DFT results

Compound, Space group, System, Theory, Remark, E_form [eV]
ordered Ba₀.₅Sr₀.₅TiO₃, #8, "neutral O vacancy (VO) (site 2 of 4), vs. pure elements, 30 atoms/cell", rVV10, doubtful: it includes the strain energy of another functional's geometry, 5.53
AlGa₃N₃As, #156, "neutral antisite N on the As sublattice (NAs), vs. pure elements, 32 atoms/cell", PET-MAD-S 1.6 (machine-learned potential), -, -1.57